Simulation summary

Q: What does LAK on r2SCAN geometries give for a Ga atom (bonded to 4 O at 1.80 to 1.88 Å) in a-InGaZnO4 cooled at a rate of 3 × 10¹² K/s (non-defective cell, melt-quench realization 5) (remark: such values missed their lab check; a learned potential made the glass; the sign means little, as η is near 1)?
A: The NQCC C_Q for Ga-71 is -10.7 MHz.